{"compound": "m-HfO2", "system": "Ti–Y defect pair (Ti_Hf–Y_Hf), defect charge 0, electron spin 1/2, point symmetry ~C1", "method": "HSE06", "remark": "a lower, rearranged state exists", "total spin population on the Hf atoms [electrons]": -0.03, "total spin population on the O atoms [electrons]": 1.04, "total spin population on the Ti atoms [electrons]": -0.02, "total spin population on the Y atoms [electrons]": 0.01}
{"compound": "ordered Hf0.5Zr0.5O2", "space_group": "Pc", "system": "Sr–Y defect pair (Sr_Hf–Y_Hf), polar o-phase, (001) planes stacked Hf/Zr/Hf/Zr, q = 0, spin state S = 1/2, local symmetry ~C1", "method": "PBEsol on HSE06 geometries", "remark": "a lower, rearranged state exists", "total spin population on the Hf atoms [electrons]": -0.01, "total spin population on the O atoms [electrons]": 1.03, "total spin population on the Sr atoms [electrons]": 0.00, "total spin population on the Y atoms [electrons]": 0.00, "total spin population on the Zr atoms [electrons]": -0.02}